At the transition-state theory on r2SCAN+rVV10 level, the reaction O-[C8H11O2Si]* + MoCl5 → O-MoCl4* + [C8H11O2Si]Cl at a full inhibitor layer of trimethoxy(phenyl)silane (bound by SiPh(OMe)3 + H* → SiC8H11O2* + CH4O; 2.1 per nm²), less one molecule per cell, on amorphous SiO2 with 4.1 OH per 100 Å² of surface (1.45 nm² supercell, gas pressure 10 Pa) (remark: not checked against measurements; one patch of a glass that a learned potential made; the reference layer relaxed to a lower form; the slab has a lower form; with estimated vibrations) shows a log10 of the net rate per site in s⁻¹ at 250 °C, ignoring competing reactions of -13.5, a log10 of the net rate per site in s⁻¹ at 400 °C, ignoring competing reactions of -10.7 and a log10 of the net rate per site in s⁻¹ at 550 °C, ignoring competing reactions of -8.8.

According to transition-state theory on rev-vdW-DF2//r2SCAN+rVV10, the reaction Hf(NMe2)4 → Hf(NMe2)3* + NMe2* (Hf(NMe2)4 = tetrakis(dimethylamido)hafnium) at a full inhibitor layer of butanethiol (bound by BuSH → C4H9S* + H*; 5.1 per nm²) on bare C54-TiSi2(001) slab (1.57 nm² supercell, gas pressure 10 Pa) (remark: not checked against measurements; a surface atom is drawn up, over an unknown barrier; from a constrained structure, not a true saddle; includes a rearrangement of the surface; other bonds change too; the final products' energy is unknown; the inhibitors move aside, over an unknown barrier; the slab has a lower form; with estimated vibrations) has a log10 of the net rate per site in s⁻¹ at 150 °C, ignoring competing reactions of -46.8, a log10 of the net rate per site in s⁻¹ at 250 °C, ignoring competing reactions of -39.3 and a log10 of the net rate per site in s⁻¹ at 350 °C, ignoring competing reactions of -34.1.

According to transition-state theory on optB88-vdW//r2SCAN+rVV10, the reaction Mo(MeCp)(CO)2(NO) → O* + C8H7MoNO2* (Mo(MeCp)(CO)2(NO) = dicarbonyl(methylcyclopentadienyl)(nitrosyl)molybdenum) at a full inhibitor layer of acetic acid (bound by AcOH → C2H3O* + O* + ½ H2; 3.9 per nm²), less one molecule per cell, on Mo (110), bare (1.54 nm² supercell, gas pressure 10 Pa) (remark: not checked against measurements; an unconfirmed saddle; with estimated vibrations) has a log10 of the net rate per site in s⁻¹ at 150 °C, ignoring competing reactions of 4.2, a log10 of the net rate per site in s⁻¹ at 250 °C, ignoring competing reactions of 4.2 and a log10 of the net rate per site in s⁻¹ at 350 °C, ignoring competing reactions of 4.1.

According to transition-state theory on optB88-vdW//r2SCAN+rVV10, the reaction PhCOOH → C7H5O2* + H* (by C-H scission; PhCOOH = benzoic acid) on W (110), bare (1.13 nm² supercell, gas pressure 10 Pa) (remark: r2SCAN+rVV10 missed its lab check on sticking probabilities; assumes that the H is carried off; with estimated vibrations) has a log10 of the net rate per site in s⁻¹ at 150 °C, ignoring competing reactions of 3.2, a log10 of the net rate per site in s⁻¹ at 250 °C, ignoring competing reactions of 4.3, a log10 of the net rate per site in s⁻¹ at 350 °C, ignoring competing reactions of 4.3 and a log10 of the net rate per site in s⁻¹ at 450 °C, ignoring competing reactions of 4.2.

According to transition-state theory on HSE06-D3(BJ)//r2SCAN+rVV10, the reaction Mo(CO)6 → Mo(CO)5* + CO on β-Si3N4(0001) with 6.0 OH/nm² and 6.0 NH/nm² (1.50 nm² supercell, gas pressure 10 Pa) (remark: r2SCAN+rVV10 missed its lab check on sticking probabilities; the slab has a lower form) has a log10 of the net rate per site in s⁻¹ at 150 °C, ignoring competing reactions of -10.6, a log10 of the net rate per site in s⁻¹ at 250 °C, ignoring competing reactions of -8.6, a log10 of the net rate per site in s⁻¹ at 350 °C, ignoring competing reactions of -7.2 and a log10 of the net rate per site in s⁻¹ at 450 °C, ignoring competing reactions of -6.2.

At the transition-state theory on r2SCAN+rVV10 level, the reaction O-H* + Si3H8 → O-SiH2(SiH3)* + SiH4 on amorphous Si2N2O (1.7 NH2/nm², 3.4 OH/nm², 3.4 NH/nm²) (1.18 nm² supercell, gas pressure 10 Pa) (remark: this method missed its lab check on sticking probabilities; its edge-sharing tetrahedra may be unusually reactive; one patch of a glass that a learned potential made; the slab has a lower form; with estimated vibrations) shows a log10 of the net rate per site in s⁻¹ at 150 °C, ignoring competing reactions of -13.8, a log10 of the net rate per site in s⁻¹ at 250 °C, ignoring competing reactions of -11.5, a log10 of the net rate per site in s⁻¹ at 350 °C, ignoring competing reactions of -9.9 and a log10 of the net rate per site in s⁻¹ at 450 °C, ignoring competing reactions of -8.7.

According to transition-state theory on r2SCAN+rVV10, the reaction O-[C3H9Si]* + GaMe3 → O-GaMe2* + [C3H9Si]Me (GaMe3 = trimethylgallium) at a full inhibitor layer of (dimethylamino)trimethylsilane (bound by SiMe3(NMe2) + H* → SiC3H9* + C2H7N; 2.7 per nm²), less one molecule per cell, on amorphous Al2O3 with 7.2 OH per 100 Å² of surface (1.11 nm² supercell, gas pressure 10 Pa) (remark: not checked against measurements; an unconfirmed saddle; one patch of a glass that a learned potential made; the slab has a lower form; with estimated vibrations) has a log10 of the net rate per site in s⁻¹ at 150 °C, ignoring competing reactions of -15.2, a log10 of the net rate per site in s⁻¹ at 250 °C, ignoring competing reactions of -12.7 and a log10 of the net rate per site in s⁻¹ at 350 °C, ignoring competing reactions of -11.0.

At the transition-state theory on rev-vdW-DF2//r2SCAN+rVV10 level, the reaction Mo(MeCp)(CO)2(NO) → Mo(CO)2(NO)* + MeCp* (Mo(MeCp)(CO)2(NO) = dicarbonyl(methylcyclopentadienyl)(nitrosyl)molybdenum) on Cu2O(100) with 5.6 bridging OH per nm² (a model of copper's native oxide) (1.43 nm² cell, gas at 10 Pa) (remark: this method missed its lab check on sticking probabilities; the product can fall back, so it assumes a further step that takes 1 s; with estimated vibrations) shows a log10 of the net rate per site in s⁻¹ at 150 °C, ignoring competing reactions of -25.9, a log10 of the net rate per site in s⁻¹ at 250 °C, ignoring competing reactions of -23.8, a log10 of the net rate per site in s⁻¹ at 350 °C, ignoring competing reactions of -22.3 and a log10 of the net rate per site in s⁻¹ at 450 °C, ignoring competing reactions of -21.3.

According to transition-state theory on rev-vdW-DF2//r2SCAN+rVV10, the reaction O-H* + MoO2Cl2 → O-MoO2Cl* + HCl at a full inhibitor layer of butanethiol (bound by BuSH + OH* → C4H9S* + H2O; 3.3 per nm²), less one molecule per cell, on amorphous HfO2 with 6.7 OH per 100 Å² of surface (1.19 nm² supercell, gas pressure 10 Pa) (remark: not checked against measurements; one patch of a glass that a learned potential made; with estimated vibrations) has a log10 of the net rate per site in s⁻¹ at 250 °C, ignoring competing reactions of 3.0, a log10 of the net rate per site in s⁻¹ at 400 °C, ignoring competing reactions of 2.1 and a log10 of the net rate per site in s⁻¹ at 550 °C, ignoring competing reactions of 1.5.

At the transition-state theory on rev-vdW-DF2//r2SCAN+rVV10 level, the reaction Ru(C6H6)(chd) → Ru(chd)* + C6H6* (Ru(C6H6)(chd) = (benzene)(1,3-cyclohexadiene)ruthenium) at a full inhibitor layer of acetylacetone (enol) (bound by Hacac → C5H7O2* + ½ H2; 3.4 per nm²), less one molecule per cell, on bare TiN(100) (1.78 nm² cell, gas at 10 Pa) (remark: not checked against measurements; a by-product's leaving isn't counted; from a constrained structure, not a true saddle; its electronic state is in doubt; the product can fall back, so it assumes a further step that takes 1 s; with estimated vibrations) shows a log10 of the net rate per site in s⁻¹ at 150 °C, ignoring competing reactions of -20.6, a log10 of the net rate per site in s⁻¹ at 250 °C, ignoring competing reactions of -19.1 and a log10 of the net rate per site in s⁻¹ at 350 °C, ignoring competing reactions of -18.1.

According to transition-state theory on HSE06-D3(BJ)//r2SCAN+rVV10, the reaction [C6H5N]H* + Ru(EtCp)2 → [C6H5N]Ru(EtCp)* + EtCpH (Ru(EtCp)2 = bis(ethylcyclopentadienyl)ruthenium) at a full inhibitor layer of aniline (bound by aniline + OH* → C6H6N* + H2O; 2.7 per nm²), less one molecule per cell, on amorphous TiO2 with 4.1 OH per 100 Å² of surface (1.46 nm² supercell, gas pressure 10 Pa) (remark: not checked against measurements; an unconfirmed saddle; one patch of a glass that a learned potential made; the separated products may be too high; with estimated vibrations) has a log10 of the net rate per site in s⁻¹ at 150 °C, ignoring competing reactions of -16.4, a log10 of the net rate per site in s⁻¹ at 250 °C, ignoring competing reactions of -13.2 and a log10 of the net rate per site in s⁻¹ at 350 °C, ignoring competing reactions of -11.1.

At the transition-state theory on optB88-vdW//r2SCAN+rVV10 level, the reaction WCl5 → WCl4* + Cl* on bare Cu(111) (0.88 nm² cell, gas at 10 Pa) (remark: r2SCAN+rVV10 missed its lab check on sticking probabilities; the product can fall back, so it assumes a further step that takes 1 s) shows a log10 of the net rate per site in s⁻¹ at 150 °C, ignoring competing reactions of 2.8, a log10 of the net rate per site in s⁻¹ at 250 °C, ignoring competing reactions of 2.3, a log10 of the net rate per site in s⁻¹ at 350 °C, ignoring competing reactions of 1.9 and a log10 of the net rate per site in s⁻¹ at 450 °C, ignoring competing reactions of 0.8.

At the transition-state theory on r2SCAN+rVV10 level, the reaction Ru(chd)(CO)3 → C9H7O3Ru* + H* (by C-H scission; Ru(chd)(CO)3 = tricarbonyl(1,3-cyclohexadiene)ruthenium) at a full inhibitor layer of acetylacetone (enol) (bound by Hacac → C5H7O2* + ½ H2; 2.5 per nm²), less one molecule per cell, on Ru (0001), bare (1.57 nm² supercell, gas pressure 10 Pa) (remark: not checked against measurements; assumes that the H is carried off; with estimated vibrations) shows a log10 of the net rate per site in s⁻¹ at 150 °C, ignoring competing reactions of -2.7, a log10 of the net rate per site in s⁻¹ at 250 °C, ignoring competing reactions of 0.3 and a log10 of the net rate per site in s⁻¹ at 350 °C, ignoring competing reactions of 2.3.

According to transition-state theory on optB88-vdW//r2SCAN+rVV10, the reaction [C2H3O2]* + MoCl5 → Cl* + [C2H3O2]MoCl4* at a full inhibitor layer of acetic acid (bound by AcOH + OH* → C2H3O2* + H2O; 4.5 per nm²) on hydroxylated ZrO2(-111) in the monoclinic phase, with 4.5 bridging OH/nm² (1.33 nm² supercell, gas pressure 10 Pa) (remark: not checked against measurements; an unconfirmed saddle; in the adsorbed product the ligand only bridges to the surface; other bonds change too; the product can fall back, so it assumes a further step that takes 1 s; with estimated vibrations) has a log10 of the net rate per site in s⁻¹ at 250 °C, ignoring competing reactions of -5.3, a log10 of the net rate per site in s⁻¹ at 400 °C, ignoring competing reactions of -7.2 and a log10 of the net rate per site in s⁻¹ at 550 °C, ignoring competing reactions of -8.4.